DFT results

| Formula | Symmetry | Case | Functional | Remark | Result |
|---|---|---|---|---|---|
| hafnium zinc nitride Hf2ZnN | R-3m | (0001)-plane biaxial strain: +2.4% | PET-OMat-S (machine-learned potential) | - | lowest zone-center optical phonon frequency (negative if imaginary) 103.0 1/cm |
| YCuS2 | P3m1 | on the lattice of YCuSe2 | PET-OMAD-S (machine-learned potential) | without LO-TO splitting | highest optical phonon frequency at Γ 275 1/cm |
| cadmium manganese telluride Cd2Mn5Te7 | R3m | constrained to the Cd2Zn5Te7 lattice | hybrid DFT (HSE06) | - | maximum atom-resolved spin moment 4.646 μ_B |
| AlZn3 intermetallic | R-3m | under biaxial strain of +3% in the (0001) plane, other dimensions fixed | PET-OMat-S (machine-learned potential) | without LO-TO splitting | highest optical phonon frequency at Γ 222 1/cm |
| hcp Al | P6_3/mmc | +1.6% uniaxial deformation along [0001], cell otherwise fixed | DFT (LDA) | doubtful | E_strained − E_unstrained 1.968 meV atom⁻¹ |
| tungsten aluminum carbide W2AlC | P6_3/mmc | (10-10)-plane biaxial strain: -1.5% | DFT (r2SCAN) | without LO-TO splitting | highest optical phonon frequency at Γ 706 1/cm |
| MgCd3S2Se2 | R3m | - | DFT-PBEsol | - | E_f -0.78 eV/atom |
| A15 Nb3In | - | (110)-plane biaxial strain: +1% | LDA (VWN) | - | density of states within about 0.2 eV of the Fermi energy 1.526 states/eV per atom |
| strontium silver gold antimonide Sr2AgAu4Sb3 | P-4m2 | constrained to the Ba2AgAu4Sb3 lattice | DFT (r2SCAN) | without LO-TO splitting | highest optical phonon frequency at Γ 163 1/cm |
| PtAgCu2 intermetallic | P4mm | constrained to the NiAgCu2 lattice | DFT-PBEsol | - | product of resistivity and electron mean free path in the ab plane 7.664 10⁻¹⁶ Ω m²; out-of-plane (c-axis) ρλ product 10.50 10⁻¹⁶ Ω m² |
| LiZnPSe4 | I-4 | constrained to the LiZnPS4 lattice | DFT (r2SCAN) | - | average distance from each atom to its closest neighbor 2.249 Å; average first-shell bond length around the Se site 2.192 Å |
| NbSSe | P3m1 | - | PBEsol+DMFT | - | computed bandgap 0.00 eV |